DFT results

Ba2ZnO3 (space group C2/c), holes; HSE06+SOC (remark: The holes are so heavy that they may hop rather than move in bands, which the calculation assumes); maximum PF/τ at 300 K 13 ×10¹⁰ W/(m K² s); maximum PF/τ at 600 K 17 ×10¹⁰ W/(m K² s); maximum PF/τ at 900 K 18 ×10¹⁰ W/(m K² s)
cubic BaLaMgTaO₆ (space group F4̄3m, no. 216), electrons in the conduction band; r2SCAN+SOC (remark: The electrons are so heavy that they may hop rather than move in bands, which the calculation assumes); maximum PF/τ at 300 K 3.9 ×10¹⁰ W/(m K² s); maximum PF/τ at 600 K 2.9 ×10¹⁰ W/(m K² s); maximum PF/τ at 900 K 2.4 ×10¹⁰ W/(m K² s)
orthorhombic RbCu₂Br₃ (space group Cmcm, no. 63), electrons in the conduction band; HSE06+SOC; maximum PF/τ at 300 K 2.3 ×10¹⁰ W/(m K² s); maximum PF/τ at 600 K 6.4 ×10¹⁰ W/(m K² s); maximum PF/τ at 900 K 11 ×10¹⁰ W/(m K² s)
monoclinic Cu₂ZrSe₂S (space group C2/m, no. 12), p-type transport; r2SCAN+SOC (remark: The undoped crystal's own electrons and holes change the coefficient by 10 μV/K or more up to 10¹⁸ per cm³ at 600 K and up to 10¹⁹ at 900 K, and the second set's often at heavier doping and lower temperature too. Those values, of which some even have their sign reversed, hang on the gap, and on giving electrons and holes the same relaxation time. r2SCAN usually makes a gap too narrow. HSE06 gives these bands a gap of 1.15 eV); maximum S²σ/τ at 300 K for abs(S) ≥ 100 μV/K 7.3 ×10¹⁰ W/(m K² s)
rhombohedral SnGeO₃ (space group R3̄, no. 148), p-type transport; r2SCAN+SOC; maximum S²σ/τ at 900 K for abs(S) ≥ 100 μV/K 15 ×10¹⁰ W/(m K² s)
orthorhombic FeAs₂ (space group Pnnm, no. 58), electrons in the conduction band; r2SCAN+SOC (remark: The undoped crystal's own electrons and holes change the coefficient by 10 μV/K or more up to 10¹⁹ per cm³ at 600 K and up to 10²⁰ at 900 K, and the second set's often at heavier doping and lower temperature too. Those values hang on the gap, and on giving electrons and holes the same relaxation time. r2SCAN usually makes a gap too narrow. HSE06 gives these bands a gap of 1.29 eV); maximum PF/τ at 300 K 12 ×10¹⁰ W/(m K² s); maximum PF/τ at 600 K 34 ×10¹⁰ W/(m K² s); maximum PF/τ at 900 K 58 ×10¹⁰ W/(m K² s)
alpha-SnS (space group Pnma), holes; r2SCAN+SOC (remark: The undoped crystal's own electrons and holes change the coefficient by 10 μV/K or more up to 10¹⁸ per cm³ at 600 K and up to 10¹⁹ at 900 K, and the second set's often at heavier doping and lower temperature too. Those values hang on the gap, and on giving electrons and holes the same relaxation time. r2SCAN usually makes a gap too narrow. HSE06 gives these bands a gap of 0.66 eV); maximum S²σ/τ at 300 K for abs(S) ≥ 100 μV/K 5.5 ×10¹⁰ W/(m K² s)
monoclinic SrZnAs₂O₇ (space group P2₁/c, no. 14), p-type transport; r2SCAN+SOC (remark: The holes are so heavy that they may hop rather than move in bands, which the calculation assumes); maximum PF/τ at 300 K 4.4 ×10¹⁰ W/(m K² s); maximum PF/τ at 600 K 5.2 ×10¹⁰ W/(m K² s); maximum PF/τ at 900 K 5.4 ×10¹⁰ W/(m K² s)